DFT results

| crystal | space group | theory | remark | result |
|---|---|---|---|---|
| copper aluminate spinel | - | PBEsol | - | DOS within ~0.4 eV of EF 0.486 states/eV per atom; spin polarization near the Fermi level -69.21 %; max. atomic spin moment ms 0.635 μ_B |
| UCo2Si2 | Fmmm | PBEsol | - | DOS within ~0.4 eV of EF 1.667 states/eV per atom; max. atomic spin moment ms 1.295 μ_B |
| VW3O8 | Imm2 | r2SCAN | - | DOS within ~0.4 eV of EF 0.316 states/eV per atom |
| AgFe4MnSe8 | F-43m | SCAN+rVV10 | not the ground state | DOS within ~0.4 eV of EF 0.628 states/eV per atom; spin polarization near the Fermi level 17.30 %; max. atomic spin moment ms 4.227 μ_B |